First-principles data

orthorhombic Y-Ni-Ga compound Y2Ni5Ga4 [Fmmm] was studied in r2SCAN, where its ρ × λ (worst axis) equals 21.1 ×10⁻¹⁶ Ω m² and its transport spin polarization equals 1 %. Within r2SCAN, tetragonal Sc-Hf-Zr-Ti compound ScHf2Zr4Ti [P4/mmm] is found to have a ρ × λ (worst axis) of 11.1 ×10⁻¹⁶ Ω m². V2Ni3Rh4 [C2/m] was studied in r2SCAN, where its ρ × λ (worst axis) equals 12.6 ×10⁻¹⁶ Ω m² and its transport spin polarization equals -4 %. tetragonal nickel gallium silicide NiGaSi [P4/nmm] was studied in r2SCAN, where its ρ × λ (worst axis) equals 11.7 ×10⁻¹⁶ Ω m². Within r2SCAN+rVV10, monoclinic Ba-In-Bi compound Ba3InBi [C2/m] is found to have a ρ × λ (worst axis) of 47.9 ×10⁻¹⁶ Ω m². hexagonal Sc-Cu-Al-Sn compound Sc3CuAl3Sn2 [P-62m] was studied in r2SCAN, where its ρ × λ (worst axis) equals 21.8 ×10⁻¹⁶ Ω m². monoclinic Ca-Cu-Ga compound Ca2Cu2Ga3 [C2/m] was studied in r2SCAN, where its ρ × λ (worst axis) equals 24.1 ×10⁻¹⁶ Ω m². Within r2SCAN, Sr5Mg4In [P4/mmm] is found to have a ρ × λ (worst axis) of 22.2 ×10⁻¹⁶ Ω m². orthorhombic Ca-Au-Bi compound CaAu10Bi [Pmmm] was studied in r2SCAN, where its ρ × λ (worst axis) equals 24.0 ×10⁻¹⁶ Ω m². Rh5Pd [Cmmm] was studied in r2SCAN, where its ρ × λ (worst axis) equals 5.13 ×10⁻¹⁶ Ω m². tetragonal strontium ruthenium palladium germanide SrRuPdGe2 [I-4m2] was studied in r2SCAN, where its ρ × λ (worst axis) equals 23.0 ×10⁻¹⁶ Ω m². Within r2SCAN, CrPd14Bi [P4/mmm] is found to have a ρ × λ (worst axis) of 12.1 ×10⁻¹⁶ Ω m² and a transport spin polarization of -2 %. Within r2SCAN+rVV10, Sr2SnGeTe5 [Cmc21] is found to have a ρ × λ (worst axis) of 326 ×10⁻¹⁶ Ω m². Within r2SCAN, tetragonal Y-Sc-Cu compound YSc4Cu5 [P4/mmm] is found to have a ρ × λ (worst axis) of 21.8 ×10⁻¹⁶ Ω m². orthorhombic ordered CrAs0.75P0.25 [Pmm2] was studied in r2SCAN, where its ρ × λ (worst axis) equals 48.2 ×10⁻¹⁶ Ω m². monoclinic calcium lanthanum antimonide CaLa5Sb6 [C2/m] was studied in r2SCAN+rVV10, where its ρ × λ (worst axis) equals 42.7 ×10⁻¹⁶ Ω m².